First-principles data

We ran MACE-MPA-0+D3(BJ) (machine-learned potential) on a neutral interstitial H atom in β-ZrNCl (relative to the pure elements, supercell of 24 atoms) and found that its defect formation enthalpy ΔHf is 1.08 eV.
When a neutral Pt-site vacancy in 1T-PtSSe (relative to the pure elements, supercell of 27 atoms) is calculated with PBE+D3(BJ), the defect formation enthalpy ΔHf is 2.45 eV.
When a neutral Mg vacancy (site 1 of 2) in Mg2GeSiN4 (space group P21) (32-atom cell, from the pure elements) is calculated with PBEsol+D3(BJ) (remark: doubtful: it includes the strain energy of another functional's geometry), the defect formation enthalpy ΔHf is 6.98 eV.
When a neutral C-site vacancy in a sheet of YCI (relative to the pure elements, supercell of 24 atoms) is calculated with SevenNet-l3i5 (machine-learned potential), the defect formation enthalpy ΔHf is 0.44 eV.
We ran DFT-PBE on a neutral C vacancy in NbC (space group F-43m) (32-atom cell, Nb-rich) and found that its defect formation enthalpy ΔHf is 1.46 eV.
We ran LAK on a neutral Y-on-Sc antisite (site 1 of 3) in YSc2N3 (space group P2/m) (relative to the pure elements, supercell of 24 atoms) (remark: doubtful: it includes the strain energy of another functional's geometry) and found that its defect formation enthalpy ΔHf is 0.59 eV.
We ran DFT-PBEsol on a neutral Cd-site vacancy in CdTe (space group P3m1) (supercell of 36 atoms, under cadmium-rich conditions) and found that its defect formation enthalpy ΔHf is 2.45 eV.
When a neutral Cu-site vacancy (next to 12 Cu) in CuPt (space group P4/mmm) (supercell of 24 atoms, under platinum-rich conditions) is calculated with PET-MAD-S 1.6 (machine-learned potential), the defect formation enthalpy ΔHf is 1.00 eV.
When a neutral P-on-Ga antisite in GaAl5P3As3 (space group P3m1) (48-atom cell, from the pure elements) is calculated with TPSS (remark: doubtful: it includes the strain energy of another functional's geometry), the defect formation enthalpy ΔHf is 2.63 eV.
We ran DFT-PBEsol on a neutral O-site vacancy (next to 6 Mg) in Mg3CuO4 (space group Pm-3m) (relative to the pure elements, supercell of 32 atoms) and found that its defect formation enthalpy ΔHf is 6.47 eV.
We ran DFT-PBEsol on a neutral K-site vacancy in ordered KTa0.5Nb0.5O3 (space group P4/mmm) (relative to the pure elements, supercell of 30 atoms) (remark: doubtful: it includes the strain energy of another functional's geometry) and found that its defect formation enthalpy ΔHf is 4.56 eV.
We ran PET-OMAD-S (machine-learned potential) on a neutral Pt-on-Al antisite in D0c Pt3Al (supercell of 32 atoms, under platinum-rich conditions) (remark: doubtful) and found that its defect formation enthalpy ΔHf is 0.36 eV.
We ran DFT-PBE on a neutral Sn-on-Ge antisite (site 3 of 7) in SnGe7 (space group Pmm2) (32-atom cell, Sn-rich) and found that its defect formation enthalpy ΔHf is 0.27 eV.
We ran DFT-PBE on a neutral W vacancy in WMo (space group Imma) (36-atom cell, W-rich) and found that its defect formation enthalpy ΔHf is 3.00 eV.
When a neutral Ti-on-Hf antisite in ordered Hf0.5Ti0.5Se2 (space group P-3m1) (relative to the pure elements, supercell of 24 atoms) is calculated with PBE+D3(BJ), the defect formation enthalpy ΔHf is 0.65 eV.
We ran DFT (r2SCAN) on a neutral In-site vacancy (site 4 of 5) in a sheet of In5GaSe6 (relative to the pure elements, supercell of 36 atoms) and found that its defect formation enthalpy ΔHf is 2.81 eV.